RPBE at r2SCAN's lattice run on monoclinic ZrO2 (P21/c), interstitial H, charge -1, C1 symmetry, local vibrational mode: the highest of 3 finished: ω_harm = 1430 cm⁻¹